First-principles data

Q: What does PBEsol give for Al1 As3 Ga5 P3 [Pmm2] (uniaxially strained by +2% along [001], zero transverse strain)?
A: The hole mass (harmonic mean over directions) is 0.158 m_e, the energy relative to the unstrained cell is 2.940 meV/atom and the uniaxial stress, positive in tension is 2.360 GPa.

Task: estimate the PBEsol result for Ca2TiSnO6 [I4/m] (remark: doubtful).
Answer: hole mass (harmonic mean over directions) 2.133 m_e

Task: estimate the WC result for ordered CdS<sub>0.5</sub>Se<sub>0.5</sub> [R3m] (+1% isotropic strain within the (0001) plane).
Answer: hole mass (harmonic mean over directions) 0.186 m_e

Task: estimate the PBE+D3(BJ) result for S1 Se1 Zr1 [P3m1].
Answer: hole mass (harmonic mean over directions) 0.320 m_e, shear modulus (Hill average) 27.46 GPa, Young's modulus (Hill average) 66.68 GPa, elastic constant C11 125.0 GPa and elastic constant C12 25.32 GPa

Q: What does PBEsol give for Al2 Ga1 O6 Sc1 [R3] (-0.75% isotropic strain within the (0001) plane)?
A: The hole mass (harmonic mean over directions) is 1.639 m_e, the energy relative to the unstrained cell is 1.801 meV/atom and the mean in-plane stress, positive in tension is -3.615 GPa.

Task: estimate the r²SCAN+D3(BJ)-ATM result for B6 N5 P1 [Cm].
Answer: hole mass (harmonic mean over directions) 0.325 m_e

Task: estimate the r2SCAN result for ordered RbAuI<sub>2.5</sub>Cl<sub>0.5</sub> [Cm] (-3% biaxial strain in (100), no Poisson relaxation) (remark: doubtful).
Answer: hole mass (harmonic mean over directions) 0.260 m_e

Q: What does PBEsol give for ordered Cd<sub>0.5</sub>Zn<sub>0.5</sub>WO<sub>4</sub> [P2] (+3% isotropic strain within the (100) plane) (remark: doubtful)?
A: The hole mass (harmonic mean over directions) is 1.143 m_e and the energy relative to the unstrained cell is 12.68 meV/atom.

Q: What does r2SCAN give for Sr2HfTiO6 [Amm2] (+1.5% biaxial strain in the (001) plane) (remark: doubtful)?
A: The hole mass (harmonic mean over directions) is 1.431 m_e.

Q: What does PBE give for ordered Rb<sub>0.5</sub>K<sub>0.5</sub>LaS<sub>2</sub> [C2/m]?
A: The hole mass (harmonic mean over directions) is 0.818 m_e.

Q: What does PBEsol give for ReO3-type tungstic oxide (+1% isotropic strain within the (001) plane) (remark: doubtful)?
A: The hole mass (harmonic mean over directions) is 1.714 m_e.

Task: estimate the AM05 result for lanthanum orthotantalate [P-4m2] (constrained to the LuTaO<sub>4</sub> lattice) (remark: doubtful).
Answer: hole mass (harmonic mean over directions) 1.010 m_e

Task: estimate the PBEsol result for a sheet of TaNbSe2S2I4 (+1.5% uniaxial strain in its plane, at right angles to a shortest lattice vector) (remark: doubtful).
Answer: hole mass (harmonic mean over directions) 1.486 m_e

Q: What does PBEsol+D3(BJ) give for Cl4 Mg1 Sr1 [Cmc2<sub>1</sub>]?
A: The hole mass (harmonic mean over directions) is 2.774 m_e.

Q: What does revPBE give for PbZn5S6 [P3m1]?
A: The hole mass (harmonic mean over directions) is 0.566 m_e.

Q: What does r²SCAN+rVV10 give for Al1 B3 N2 P2 [Pmm2]?
A: The hole mass (harmonic mean over directions) is 0.370 m_e.